DFT results

| crystal | space group | case | theory | remark | result |
|---|---|---|---|---|---|
| GaAs | - | H_i diffusion, path: the lowest for long-range travel, charge -1 | DFT-r2SCAN | this method missed its lab check | lowest eigenvalue of the saddle-point elastic dipole tensor relative to the orientation-averaged ground state (positive for lattice expansion) -6.2 eV; middle principal value of the elastic dipole difference between the transition state and the orientational average of the ground state, positive for expansion -4.6 eV; maximum eigenvalue of the elastic dipole difference P_saddle − ⟨P_gs⟩, with ⟨ ⟩ the average over orientations (positive = expansive) 11.0 eV |
| (110) boundary between ferroelectric domains with polarizations 180° apart in tetragonal PbTiO3 | - | at -1% biaxial strain across the polar axis | r2SCAN+rVV10 | - | mean Pb bond length in the bulk-like region of a domain 2.632 Å; mean Ti bond length in the bulk-like region of a domain 1.921 Å; average lead bond length at the domain wall 2.772 Å; average titanium bond length at the domain wall 1.919 Å; average bond distance around Pb in the transition state of domain-wall migration 2.761 Å; average bond distance around Ti in the transition state of domain-wall migration 1.951 Å |
| elementary step HCHO* + * → HCO* + H* on Ir(211) | - | - | RPBE//rev-vdW-DF2 | not checked against measurements | energy of reaction with all species adsorbed separately -0.64 eV |
| antipolar Pbca phase of ZrO2 with Ba substituted on 3.12% of the cation sites and 1.56% of the O sites vacant for charge compensation | - | clamped to the polar phase's (111) plane at -1% biaxial strain, in its own lowest orientation, one quasi-random Zr31BaO63 cell | DFT-PBEsol | not checked against measurements | computed E_g (counting any defect levels) 3.71 eV |
| unimolecular decomposition of SiHFI(g) to SiHF(g) and I(g) | - | - | ωB97M-V//ωB97X-D3(BJ) | not checked against measurements | BDE(0 K) 1.69 eV |
| gas-phase reaction Co(iPr-amd)2 → Co(iPr-amd)(CH3) + CH3CH(CH3)NCNCH(CH3)CH3 | - | iPr-amd: N,N'-diisopropylacetamidinate | PBE0-D3(BJ) | the same calculation in ωB97M-V missed its lab check on main-group barriers; the saddle lies below the separated products; a bond opens before this saddle, over an unknown barrier | enthalpy barrier at 298 K for one step 229.4 kJ/mol; activation entropy of an individual reaction step at 298 K and 1 bar 2 J/(mol K) |
| a-InGaZnO4 at a low density of 5.53 g/cm³ | - | Zn atom (bonded to 4 O; 2.54 Å from the defect) at interstitial H (charge +1; as a hydroxyl; nearest metals Zn at 2.5 Å, Ga at 2.5 Å, Zn at 2.5 Å, Ga at 2.7 Å and Zn at 3.0 Å) | DFT-r2SCAN | not checked against measurements; a learned potential made the glass; without the cell's charged background, about 0.2 eV higher per unit of positive charge; with the core hole its sign may differ | Zn 1s binding energy shift without final-state effects, relative to the Zn average in the defect-free film 0.46 eV; ΔE_B(Zn 1s, initial state) with respect to the same site in the defect-free cell 0.52 eV |
| amorphous SiO2 with 4.1 OH per nm² | - | band of the Mo-Cl stretch of Cl bonded to Mo (mixed with the skeletal bend at Si bonded to four O; skeletal bend at Mo bonded to four Cl and two O; 2 modes per cell) at the reacting site before the step O-H* + O-MoCl4* → (O)2MoCl3* + HCl (earlier: MoCl5 binds at O-H and loses Cl as HCl), 1.5 nm² cell | DFT-PBEsol | one small patch, and a learned potential made the glass | bond length averaged over the stretching bonds 2.234 Å |
| fluorinated (-111) facet of m-HfO2 carrying 18.3 F per square nanometre | - | reaction Hf* + 4 F* + 3 Ga(NMe2)3(g) → Hf vacancy + HfF(NMe2)3(g) + 3 GaF(NMe2)2(g) at a top Hf atom (originally bonded to already come out onto the surface, 6.3 Å from its site, and has 6 F), in a rebuilt form of the surface, 1.31 nm² cell | RPBE//r2SCAN+rVV10 | r2SCAN+rVV10 missed its lab check on which materials etch; the surface has many rebuilt forms, and lower ones may exist; the surface is metastable, as it has a lower form | overall energy of reaction per atom etched 2.07 eV |
| Sb in place of one Ti atom 4.5 Å below the Ti(0001) surface | - | - | rev-vdW-DF2 | this method missed its lab check on pure metals; magnetic, but relaxed without spin | ΔE_sub (Sb from SbH3(g) − 3/2 H2(g), Ti to Ti(s)) -2.83 eV |
| β-Si3N4 | P63/m | P on Si's site, net spin 1 μB at charge -2 and 0 μB at charge -3 | DFT-HSE06 | it has rearranged away from the named sites; one charge is never the lowest (negative U) | configuration-coordinate difference ΔQ between the q = -2 and q = -3 equilibrium geometries 2.18 amu^½ Å; maximum atomic displacement between charge states -2 and -3 0.27 Å |
| bare Rh(111) | - | reaction O2 → O* + O* (dissociative adsorption), 0.99 nm² cell | transition-state theory on RPBE//r2SCAN+rVV10 | r2SCAN+rVV10 missed its lab check on barriers; its electronic state is in doubt; r2SCAN+rVV10's magnetism here may be an artefact | log10 of the rate coefficient in s⁻¹ for crossing the barrier out of the adsorbed state at 100 °C 11.8 |
| a-HfO2 slab with 6.7 surface OH per nm² | - | reaction O-H* + HfCp2Me2 → O-Hf(C5H5)2Me* + CH4 (HfCp2Me2 = bis(cyclopentadienyl)dimethylhafnium) at a full inhibitor layer of bis(dimethylamino)dimethylsilane (bound by SiMe2(NMe2)2 + H* → SiC4H12N* + C2H7N; 1.7 per nm²), less one molecule per cell,, 1.19 nm² cell, gas at 10 Pa | transition-state theory on HSE06-D3(BJ)//r2SCAN+rVV10 | not checked against measurements; one patch of a glass that a learned potential made; with estimated vibrations | Arrhenius activation energy of the reaction from the adsorbed state at 250 °C 1.13 eV; log10 k_fwd (k_fwd in s⁻¹, adsorbed reactant) at 250 °C -0.1; log10(k_−1/s⁻¹) for the reverse step at 250 °C -12.5; Arrhenius-form activation energy for release of the gaseous product from the surface at 250 °C 0.17 eV; log10 of the rate coefficient for desorption of the gaseous product in s⁻¹ at 250 °C 11.3; log10 of the reaction probability at 250 °C -5.1 |
| shorted capacitor of wurtzite Al0.67Sc0.33N (0001) on Pt(111) and under Al(111) | - | 8 cation planes thick, ordered alloy with zigzag chains of the rarer cation, fcc Pt and fcc Al strained to fit the film, abrupt single-domain model, polarized toward the top interface | r2SCAN+rVV10 | not checked against measurements | E_⊥ in the film (normal to the film plane, negative if opposing P) -4.1 MV/cm |
| AuAl | P21/m | Al_Au-V_Au pair, cell with β = 92° | DFT-PBEsol | the same calculation in r2SCAN missed its lab check on diffusion in compounds; a lower path may exist | migration energy along the b axis 0.74 eV; b-axis diffusion activation energy, E_f + E_m, stoichiometric crystal at 300 °C 2.46 eV; migration energy along b, referenced to the lowest-energy metastable state on the migration path 0.65 eV |
| amorphous AlOF | - | top Al atom (originally bonded to 4 F and 2 O) carrying 1 CH3 (the surface has 1 F fewer), in a rebuilt form of the surface, 1.39 nm² cell | r2SCAN+rVV10 | one site of one small amorphous model | Bader charge q of the aluminum atom 2.55 e; total net charge on the ligands (Bader) -0.75 e; outward movement of the Al atom 0.07 Å; bond length from the Al atom to its nearest bonded surface atom 1.84 Å; number of surface bonds retained by the Al atom 5 |
| Zn-doped Ru(10-10) (one substitutional Zn in the topmost layer) | - | - | rev-vdW-DF2 | this method missed its lab check on pure metals | substitution energy of Zn for Ru relative to bulk Zn and bulk Ru -1.02 eV; E_segr from a like site at 4.6 Å depth to this site (negative if exothermic) -1.53 eV |
| HfO2:Te (3.12 cat%) in the monoclinic P21/c phase | - | stress-free, one quasi-random Hf31TeO64 cell | DFT-PBEsol | not checked against measurements | energy referenced to the polar Pca21 structure -61.7 meV per formula unit |
| single Al_ad on bare, dimerized Si(100) (buckled, p(2×2)) | - | - | r2SCAN+rVV10 | this method missed its lab check on barriers; a lower route may have been missed; may depend on the cell and k-mesh | adatom migration barrier for hopping in the second most favorable direction 0.670 eV |
| CaF2(111) | - | ligand transfer F* + AlCl(CH3)2 → Cl* + AlF(CH3)2, which hands Cl to a top Ca atom (originally bonded to 7 F), 1.52 nm² cell | r2SCAN+rVV10 | - | Cl-Ca separation at the saddle point (bond formed in the reaction) 3.89 Å; Al-F separation at the saddle point (bond formed in the reaction) 1.74 Å; aluminum-chlorine distance in the transition-state geometry, for the bond that breaks 2.61 Å; F–Ca separation at the saddle point (shortest of 3 bonds broken in the reaction) 3.50 Å; length of the longest of 3 scissile F-Ca bonds in the transition-state geometry 6.98 Å; ν_imag of the transition state (lower bound) 92 1/cm |
| α-SnO | - | P incorporated on the O sublattice (P_O) | r2SCAN+rVV10 | - | nearest-neighbour P–Sn distance, charge state -1 2.49 Å; off-center distance of the P dopant, charge state -1 0.44 Å |
| gas-phase dissociative ionization e⁻ + Zr(MeCp)2Me → Zr(MeCp)Me + MeCp⁺ + 2 e⁻ | - | - | B2GP-PLYP-D3(BJ)//ωB97X-D3(BJ) | not checked against measurements; a ground state's spin is unsure | thermochemical onset at 0 K 12.76 eV |
| polar orthorhombic ZrO2 (space group 29) with cation-site Y at 6.25% and compensating O vacancies on 1.56% of the O sublattice | - | (001) film at -3% biaxial strain, one quasi-random Zr30Y2O63 cell, lowest unconstrained path found for polarization reversal in 32 formula units | HSE06 on r2SCAN+rVV10 geometries | not checked against measurements; the path passes a structure below both polar states | energy barrier for polarization reversal 34.2 meV per formula unit |
| TiSi | Pnma | isolated [010] nanowire with a diameter of 0.45 nm, made, 4 atoms per repeat, as Ti2Si2 | RPBE on rescaled r2SCAN geometries | not checked against measurements | energy per atom relative to the bulk crystal at 0 K 1.754 eV atom⁻¹; excess energy normalized by the nominal surface area at 0 K 2.12 J/m^2 |